{"compound": "EtOH adsorbed on Ge(100)-(2×1), with one SH and one H on each dimer, and every SH on the same side of the row", "system": "coverage 0.78 per nm², intact", "method": "r²SCAN+rVV10", "closest H···O hydrogen-bonding contact, surface S-H as donor [angstrom]": 1.91, "maximum adsorption-induced O–H bond length change [angstrom]": 0.013, "maximum adsorption-induced C–O bond length change [angstrom]": 0.010}
{"compound": "OH on fluorinated MgO(111) (13.1 bridging F/nm²)", "system": "coverage 1.09 per nm², intact", "method": "r²SCAN+rVV10", "smallest H-acceptor separation among adsorbate-donated O-H···F hydrogen bonds [angstrom]": 2.17, "maximum adsorption-induced O–H bond length change [angstrom]": 0.001}